Formula & Space group & Case & Theory & Shortest N–Y bond length at the defect [Å] \\
\hline
cubic Y2O3 & Ia-3 & N on O's site next to a vacancy of O, charge +1, C1 symmetry & RPBE at r2SCAN's lattice & 2.162 \\